Simulation summary

Task: estimate the r2SCAN+rVV10 result for ML GeSe in contact with MoSi2(110).
Answer: energy per unit area to separate the interface into unrelaxed slabs 1.40 J/m^2, interfacial separation d_int 2.69 angstrom, contact work function 4.13 eV and vacuum level (VL) shift due to the added sheet 0.0603 eV

Task: estimate the r2SCAN+rVV10 result for ML antimonene in contact with graphite.
Answer: energy per unit area to separate the interface into unrelaxed slabs 0.250 J/m^2, interfacial separation d_int 3.68 angstrom, contact work function 4.31 eV and vacuum level (VL) shift due to the added sheet 0.326 eV

Q: What does r2SCAN+rVV10 give for ML MoSi2N4 in contact with NiTe2?
A: The energy per unit area to separate the interface into unrelaxed slabs is 0.286 J/m^2, the interfacial separation d_int is 3.56 angstrom, the contact work function is 4.67 eV and the vacuum level (VL) shift due to the added sheet is -0.219 eV.

Task: estimate the r2SCAN+rVV10 result for monolayer ZrS3 on IrTe2.
Answer: energy per unit area to separate the interface into unrelaxed slabs 0.290 J/m^2, interfacial separation d_int 3.42 angstrom and contact work function 5.17 eV